First-principles data

| Formula | Space group | Case | Method | Remark | Result |
|---|---|---|---|---|---|
| SiH2Cl2 on 1 ML H-capped 4H-SiC(0001) (one H atop each top Si) | - | adsorbed as the whole molecule, 1.02 per square nanometre | r2SCAN+rVV10 | - | shortest adsorbate-surface Cl(ads)···H(surf) contact (non-bonded) 3.19 angstrom; largest Δd(Si-Cl) on adsorption 0.002 angstrom; largest Δd(Si-H) on adsorption 0.000 angstrom |
| two-quintuple-layer α-In2Se3 slab with stacking sequence AbBcA-BaCcB and both tetrahedral sides turned away from the van der Waals gap | - | in-plane lattice strained -4% along both axes, site letters run upward, cations lowercase and anions uppercase | optB86b-vdW | not checked against measurements; a layer's own planes slip at some shifts, so it may keep its form only by symmetry | electrostatic potential step Δφ across the slab (vacuum above minus below) 20.6 mV; interlayer shear frequency ωS in the rigid-layer model 11.5 1/cm; interlayer breathing mode of rigid layers 21.0 1/cm; V_top − V_bottom (mean electrostatic potential at each layer's atoms) 21.5 mV |
| clean (0001) surface of ruthenium | - | reaction RuO4 → RuO3* + O* at a full inhibitor layer of hexafluoroacetylacetone (enol) (bound by Hhfac → C5HO2F6* + ½ H2; 2.5 per nm²), at a gas pressure of 10 Pa, in a 1.57 nm² simulation cell | transition-state theory on rev-vdW-DF2//r2SCAN+rVV10 | not checked against measurements; from a constrained structure, not a true saddle; its electronic state is in doubt; the rate leaves out the wait in a deeper state, so may be far too fast; the top may be a constrained point on the way into the layer; with estimated vibrations | Arrhenius activation energy Ea with the adsorbed state as initial state, T = 250 °C 0.64 eV; common logarithm of the forward reaction rate coefficient (per second, from the adsorbed state) at 250 °C 5.9; log10 of the fraction of impinging molecules that react at 250 °C -8.3 |
| amorphous ternary oxide containing gallium and zinc in a mole ratio of 2 to 1 | - | O atom (bonded to 2 Ga and 1 Zn; 2.75 Å from the defect) at an O vacancy holding one H (charge +1; as H on metal; the missing O was bonded to 3 Ga; nearest metals Ga at 1.9 Å, Ga at 2.4 Å, Ga at 2.6 Å, Ga at 3.0 Å and Zn at 3.3 Å) | DFT (r2SCAN) | not checked against measurements; a learned potential made the glass; includes a lasting rearrangement of the glass; without the cell's charged background, about 0.2 eV higher per unit of positive charge; with the core hole its sign may differ | initial-state O 1s core-level binding energy shift relative to the O average in the defect-free film -1.27 eV; initial-state oxygen 1s core-electron binding energy minus that of the same atom without the defect -0.32 eV |
| orthorhombic Cu3Al | Pmmn, no. 59 | Cu randomly substituted for Al, 6.2 defects per 100 lattice sites, i.e. 25% of the Al sublattice | r2SCAN on PBEsol geometries | - | Fermi-level DOS per atom 0.28 states/(eV atom) |
| excess Rh atom dissolved in fluorosilicate glass (SiOF) at 7% F | - | ensemble mean over amorphous models, lowest-energy site in each | HSE06 on r2SCAN geometries | not checked against measurements; the glass is a bond-switching model; inside a band | ε(+3/+2) − Ev -1.10 eV |
| sapphire (aluminium oxide) | - | C(O)-Ga(Al) pair, charge -2, C1 symmetry, local vibrational mode: the 2nd highest of 2 | RPBE at r2SCAN's lattice | its lab check passed, but had no case like this; the structure may be metastable in r2SCAN; may lie within the host's longitudinal optical band | ν_harm 899 1/cm |
| InGaZnO4 in a low-density amorphous state at 5.53 g/cm³ | - | O atom (bonded to 1 Ga and 2 Zn; to 1 In, 1 Ga and 2 Zn without the defect; 2.67 Å from the defect) at an O vacancy (charge +2; the missing O was bonded to 1 Ga and 2 Zn; nearest metals Zn at 2.3 Å, Ga at 2.3 Å, Ga at 3.0 Å, Zn at 3.2 Å and Ga at 3.8 Å) | LAK on r2SCAN geometries | such values missed their lab check; a learned potential made the glass; includes a lasting rearrangement of the glass | ¹⁷O C_Q 4.65 MHz |
| cubic titanium(III) nitride | Fm-3m, no. 225 | one O atom captured by the N monovacancy, oxygen with 6 Ti in its first coordination shell | r2SCAN+rVV10 on rescaled r2SCAN geometries | not checked against measurements | interstitial O–vacancy binding energy without zero-point correction (positive = attractive) 6.76 eV; vacancy trap binding energy for the oxygen interstitial (attraction positive, r2SCAN ZPVE included) 6.82 eV |
| gaseous SiMe3(tBu) | - | - | PBE0-D3(BJ) | - | closest Si-C separation between the central atom and its ligands 1.877 angstrom; upper end of the range of central Si to ligand C distances 1.906 angstrom; intrinsic atomic orbital (IAO) charge of the central Si atom 1.15 e; central-atom Si charge from Bader charge analysis 2.82 e |
| trigonal CaAl2Ge2 | P-3m1, no. 164 | r2SCAN-relaxed structure | r2SCAN with spin–orbit coupling + Boltzmann transport with a constant mean free path | the same calculation in r2SCAN missed its lab check; its Fermi surface is small, so slight doping could change this greatly; the mean Hall coefficient's sign depends on the scattering that is assumed; so anisotropic that a polycrystal's value can lie far from the mean | apparent carrier density 1/(e·abs(⟨RH⟩)) at 295 K 0.112 ×10²² cm⁻³; Hall mobility per nm of mean free path at 295 K 2.69 cm²/Vs |
| amorphous SiO2 surface with an OH density of 4.1 nm⁻² | - | reaction PH2(tBu) → C4H10P* + H* (by P-H scission, with the H going to the surface's O, opening one of the surface's Si-O bonds; PH2(tBu) = (tert-butyl)phosphine), 1.45 nm² supercell | ωB97M-V//r2SCAN+rVV10 | r2SCAN+rVV10 missed its lab check on barriers; a lower path may exist; one patch of a glass that a learned potential made; the slab has a lower form | reaction barrier from the adsorbed state 2.70 eV; ΔETS (vs. separated reactants) 1.86 eV |
| H-terminated In0.25Ga0.75N(0001) apart from the reaction site | - | reaction CH3* + H* → CH4(g) (recombinative desorption) at two neighbouring top atoms (Ga-CH3 and Ga-H), 75% H coverage of the top-layer atoms, lateral cell area 1.11 nm² | r2SCAN+rVV10 | this method missed its lab check on barriers; one random arrangement of the alloy | Ea 2.46 eV; reverse reaction barrier relative to the adsorbed product state 0.65 eV |
| Ti_P point defect in unsupported 1L black phosphorus | - | - | r2SCAN+rVV10 | - | lowest-energy charge state for a mid-gap Fermi level 0.00 e |
| β-Ga2O3 | C2/m | N on O's site next to a vacancy of O, charge +2, spin 1/2, on the O site with 4 Ga at a mean 2.01 Å and the O site with 3 Ga at a mean 1.87 Å, about C1 symmetry, nucleus: O with 3 Ga at 1.82 to 1.99 Å, 2.57 Å from the atom with the most spin | hybrid DFT (HSE06) | - | smallest-magnitude principal value of the ¹⁷O hyperfine tensor -27.4 MHz; intermediate-magnitude principal value of the ¹⁷O hyperfine tensor -27.6 MHz; largest-magnitude principal value of the ¹⁷O hyperfine tensor -58.0 MHz; core spin-polarisation contribution to A_iso(¹⁷O) 7.99 MHz |
| bulk In2O3 | Ia-3 | etch reaction 1/2 In2O3(s) + 3 HCl(g) + CO(g) → InCl3(CO)(g) + 1.5 H2O(g) | r2SCAN+rVV10 | the last uptake includes an O atom's return to its site | overall ΔE per removed atom -0.47 eV |